Computed values

crystal & symmetry & system & method & remark & ⁶⁹Ga isotropic hyperfine coupling [MHz] & axial hyperfine coupling constant b of ⁶⁹Ga (with A∥ = a + 2b) [MHz] \\
\hline
wurtzite GaN & P63mc & interstitial F, charge 0, spin 1/2, about Cs symmetry, nucleus: Ga with 1 F at 1.87 Å and 3 N at 1.90 to 1.92 Å, 3.03 Å from the atom with the most spin & PBEsol on HSE06 geometries & this charge is never the stable one; the isotropic part lacks core polarization & -0.96 & 0.35 \\